A Zn atom (bonded to 5 O; 3.72 Å from the defect) at an O vacancy holding one H (charge -1; as H on metal; the missing O was bonded to 2 In and 1 Zn; nearest metals In at 2.0 Å, In at 2.1 Å, Zn at 2.4 Å, Ga at 2.8 Å and Ga at 2.9 Å) in am-InGaZnO4 was studied in DFT-r2SCAN (remark: such values missed their lab check; a learned potential made the glass; metals trap two of the electrons, and in HSE06 such forms are almost never as stable as charge +1), where its C_Q (e²qQ/h) of ⁶⁷Zn equals 20.7 MHz and its quadrupolar asymmetry parameter η_Q equals 0.10.